Simulation summary

crystal & space group & case & functional & remark & result \\
\hline
a-In–Ga–Zn–O with cation ratio In:Ga:Zn = 5:1:6 & - & In atom (bonded to 5 O; 3.71 Å from the defect) at interstitial H (charge -1; as a hydroxyl; nearest metals Zn at 2.5 Å, In at 2.6 Å, In at 2.6 Å, Ga at 2.7 Å and Zn at 2.9 Å) & r²SCAN & such values missed their lab check, which had only other elements; a learned potential made the glass; it may ionize in a larger cell; metals trap two of the electrons, and in HSE06 such forms are almost never as stable as charge +1; the sign means little, as η is near 1 & quadrupole coupling C_Q of ¹¹⁵In -158 MHz; field-gradient asymmetry η 0.90 \\
the gas-phase reaction SiEt2 → SiEt + Et & - & - & r²SCAN-D4//PBE0-D3(BJ) & - & bond dissociation enthalpy at 298 K 267.1 kJ/mol \\
amorphous InGaZnO4 of low density (4.75 g/cm³) & - & O atom (bonded to 2 In, 1 Ga and 1 Zn; 2.85 Å from the defect) at an O vacancy holding one H (charge -1; as H on metal; the missing O was bonded to 1 In, 1 Ga and 1 Zn; nearest metals Zn at 1.6 Å, Ga at 2.0 Å, In at 2.5 Å, Ga at 3.2 Å and Zn at 3.7 Å) & LAK on r²SCAN geometries & such values missed their lab check; a learned potential made the glass; metals trap two of the electrons, and in HSE06 such forms are almost never as stable as charge +1 & quadrupole coupling C_Q of ¹⁷O 3.03 MHz \\
hydroxylated tetragonal SrTiO3(001), SrO-ended, with 3.3 OH that bridge two Sr and 3.3 lattice OH per nm² & - & band of the bend of OH bonded to two Sr and Ti (the lower in wavenumber of 2 such; 4 modes per cell), 1.2 nm² cell & r²SCAN+rVV10 & not checked against measurements; the real surface's full reconstruction is left out & infrared intensity (per cell, field normal to the surface) 0.0 km/mol \\
clean W(110) & - & reaction BuSH → SBu* + H* (by S-H scission; BuSH = butanethiol), 1.13 nm² cell, gas at 10 Pa & transition-state theory on r²SCAN+rVV10 & this method missed its lab check on sticking probabilities; an upper limit; no saddle was found & log10 of the reaction probability per collision (250 °C) 0.0 \\
interstitial O near the interface of amorphous Al2O3 on amorphous InGaZnO4 & - & 0.5 Å into the amorphous InGaZnO4 from interface 1, bonded to 1 O at charge +2, bonded to 2 Ga + 1 Zn at charge -2 & HSE06 & one site in one model; this method missed its lab check & isotropic O-17 hyperfine coupling of the atom with the most spin (charge state +1) -56.6 MHz \\
amorphous In-Ga-Zn oxide (In:Ga:Zn = 4:1:1) & - & In atom (bonded to 6 O; 3.10 Å from the defect) at interstitial H (charge +1; as a hydroxyl; nearest metals In at 2.5 Å, In at 2.6 Å, In at 2.8 Å, Ga at 3.1 Å and In at 3.1 Å) & LAK on r²SCAN geometries & such values missed their lab check, which had only other elements; a learned potential made the glass & quadrupole coupling C_Q of ¹¹⁵In -139 MHz \\
amorphous Si3N4 with 4.3 NH2 and 4.3 NH per nm² & - & reaction [C4H11O3Si]* + Ru(tmm)(CO)3 → [C4H11O3Si]Ru(tmm)(CO)2* + CO (Ru(tmm)(CO)3 = tricarbonyl(trimethylenemethane)ruthenium) at a full inhibitor layer of butyltrihydroxysilane (bound by Si(nBu)(OH)3 + NH2* → SiC4H11O3* + NH3; 3.4 per nm²), less one molecule per cell,, 1.16 nm² cell, gas at 10 Pa & transition-state theory on optB88-vdW//r²SCAN+rVV10 & not checked against measurements; its edge-sharing tetrahedra may be unusually reactive; one patch of a glass that a learned potential made; the reference layer relaxed to a lower form; the slab has a lower form; with estimated vibrations & Arrhenius activation energy of the reaction from the adsorbed state (250 °C) 1.78 eV; log10 of the rate constant of the reaction from the adsorbed state in s⁻¹ (250 °C) -3.7; log10 of the reverse rate constant in s⁻¹ (250 °C) 10.4; log10 of the reaction probability per collision (250 °C) -13.2 \\
a-In–Ga–Zn–O with cation ratio In:Ga:Zn = 1:3:2 & - & Zn atom (bonded to 4 O; 3.69 Å from the defect) at an O vacancy holding one H (charge +1; as H on metal; the missing O was bonded to 1 In, 1 Ga and 2 Zn; nearest metals Ga at 1.8 Å, Zn at 1.9 Å, In at 2.4 Å, Zn at 2.6 Å and Ga at 3.6 Å) & HSE06 on r²SCAN geometries & such values missed their lab check; a learned potential made the glass & quadrupole coupling C_Q of ⁶⁷Zn -22.9 MHz \\
bare rutile TiO2(110) & - & etch step CF4(g) → CF3 (on 1 O and 1 Ti) + F (on 1 Ti) (CF4 breaking its C-F bond), 1.15 nm² cell & r²SCAN+rVV10 & sensitive to the slab's thickness & Bader charge of the reacting Ti atom at the transition state 2.41 e; Bader charge of the reacting O atom at the transition state -1.10 e; Bader charge of the reacting C atom at the transition state 2.61 e; Bader charge of the reacting F atom at the transition state -0.67 e \\
α-cristobalite SiO2(101) with 4.9 single Si-OH groups per nm² & - & reaction O-HfBr3* + H2O → O-HfBr2(OH)* + HBr (co-reactant's ligand exchange; following O-H* + HfBr4 → O-HfBr3* + HBr; the grafted Hf is bonded to one O and one OH of the surface), 1.63 nm² cell & transition-state theory on HSE06-D3(BJ)//r²SCAN+rVV10 & r2SCAN+rVV10 missed its lab check on barriers; the products lie above the transition state & log10 of the rate of crossing the barrier in s⁻¹ (from the gas at 1 Torr, per free site, 200 °C) 2.2; log10 of the rate of crossing the barrier in s⁻¹ (from the gas at 1 Torr, per free site, 300 °C) 2.4; log10 of the rate of crossing the barrier in s⁻¹ (from the gas at 1 Torr, per free site, 400 °C) 2.6; log10 of the rate constant of crossing the barrier in s⁻¹ (from the adsorbed state, 100 °C) 1.1; log10 of the rate constant of crossing the barrier in s⁻¹ (from the adsorbed state, 200 °C) 3.9; log10 of the rate constant of crossing the barrier in s⁻¹ (from the adsorbed state, 300 °C) 5.7 \\
paired Sc_Al and O_N substituents at the 180° DW on (21-30) in wz-AlN & - & an IDB* with a kink every 2½ cells, whose step moves those kinks, charge +1, defect at (0.333, 0.667, 0) and (0.667, 0.333, 0) of the non-polar parent's cell, one defect per 82 Å² of wall & HSE06 on r²SCAN+rVV10 geometries & not checked against measurements; uncorrected for its images' field, which can attract the wall & binding energy to the wall (positive if they attract) 0.232 eV; size of its energy difference between the two domains 0.000 eV \\
gaseous MoCl(CO)4 & - & name: tetracarbonylchloromolybdenum & ωB97X-D3(BJ) & - & lowest Hirshfeld spin population on one carbonyl ligand 0.01; highest Hirshfeld spin population on one carbonyl ligand 0.13 \\
bare Ru(0001) versus methylated amorphous SiO2 (a model of SiOCH), with 2.8 Si-CH3 and 1.4 OH per nm² & - & initial uptake of bis(cyclopentadienyl)ruthenium after the inhibitor (dimethylamino)trimethylsilane (100 Pa; a layer with a one-molecule gap in each cell wherever it stays, which leaves SiOCH with none), precursor at 10 Pa & transition-state theory on optB88-vdW//r²SCAN+rVV10 (no better than guessing on published processes) & r2SCAN+rVV10 missed its lab check on sticking probabilities; first steps on ideal surfaces, not a film's selectivity; one patch of a glass that a learned potential made; the slab may have a lower form; this approach missed its lab check on selectivity; uptake on Ru(0001) may be too high; uptake on SiOCH may be too low & log10 of the uptake rate on Ru(0001) over that on SiOCH (150 °C) 19.1; log10 of the uptake rate on Ru(0001) over that on SiOCH (250 °C) 15.3; log10 of the uptake rate on Ru(0001) over that on SiOCH (350 °C) 12.9 \\
[TeCl2(OH)2(H2O)](aq) & - & square pyramidal, singlet & ωB97M-V/SMD//B3LYP-D4 with 12 explicit outer waters & - & total intrinsic atomic orbital charge on the outer waters 0.14 e \\
ScCu2 & I4/mmm & - & r²SCAN + Boltzmann transport & this method missed its lab check & phonon-limited resistivity at 673 K (along a) 27.7 μΩ cm; phonon-limited resistivity at 673 K (along c) 35.0 μΩ cm; phonon-limited resistivity at 673 K (averaged over directions) 29.8 μΩ cm \\
gas-phase dissociative electron attachment e⁻ + CH2=CF → CF + CH2⁻ & - & parent molecule: 1-fluorovinyl radical & B2GP-PLYP-D3(BJ)//ωB97X-D3(BJ) & not checked against measurements & thermochemical threshold energy at 0 K 4.75 eV \\
4-atom Mo cluster on bare C54-TiSi2(001) & - & lowest form found, unreacted with the surface & RPBE & the same calculation in r2SCAN+rVV10 missed its lab check; rests on an intact structure that is metastable against reacting with the surface; the thin slab distorts; the surface is metastable, as it has a lower form & binding energy per atom against isolated adatoms (positive if bound) 0.78 eV; energy to detach one atom as an isolated adatom 1.54 eV; energy per atom relative to the bulk metal 1.06 eV; binding energy per atom against free atoms (positive if bound) 4.59 eV; energy to split into adsorbed clusters of 2 and 2 atoms 1.72 eV \\
gaseous COCl2 & - & name: carbonyl chloride & ωB97X-D3(BJ) & - & C-O distance 1.175 Å; C-Cl distance (center to ligand) 1.736 Å; Cl-C-Cl angle 112 degrees; Cl-C-O angle 124 degrees \\
tetragonal GeO2 & - & v_Ge defect, charge 0, spin 1, about Cs symmetry & HSE06 & a lower, rearranged state exists; the state is in doubt; the ground state is unsure & net spin on all the Ge atoms 0.02 electrons; net spin on all the O atoms 1.98 electrons \\
CdCu2Ca5 & I4/mcm & r2SCAN structure & LAK & - & product ρλ of resistivity and mean free path (constant mean free path, along a) 18.7 ×10⁻¹⁶ Ω m²; product ρλ of resistivity and mean free path (constant mean free path, along c) 23.8 ×10⁻¹⁶ Ω m²; product ρλ of resistivity and mean free path (constant mean free path, from the conductivity's mean over directions) 20.1 ×10⁻¹⁶ Ω m² \\
one Se atom on free-standing graphene with a single C vacancy & - & - & transition-state theory on RPBE-D3(0) on r²SCAN+rVV10 geometries & not checked against measurements; only between two bound sites, not for getting free; rough, by a factor of ten or more; no tunnelling & log10 of the rate of crossing the barrier through the sheet in s⁻¹ (from where it lands, 25 °C) -59.4; log10 of the rate of crossing the barrier through the sheet in s⁻¹ (from where it lands, 400 °C) -19.3 \\
monoclinic HfO2 & P21/c & nearest-neighbor Lu_Hf–C_O pair, charge +2, at a 3-fold site of O, C1 symmetry, local vibrational mode: the 2nd highest of 2, mainly a stretch of O-C & RPBE at r²SCAN's lattice & its lab check passed, but had no case like this & harmonic wavenumber 885 cm-1 \\
bare Ru(0001) & - & C atom (in C6H5CoO; bonded to H, 2 C and Co; one of 5 alike) of reacted CoCp(CO)2 (split into C6H5CoO (on Ru) and CO (on Ru)), coverage 0.99 per nm² & RPBE ΔSCF on r²SCAN+rVV10 geometries & not checked against measurements; other products may be lower & core-level C 1s binding-energy shift (relative to C bonded to H, 2 C and Co in gaseous CoCp(CO)2, after adding the adsorbate-free surface's work function) -1.84 eV \\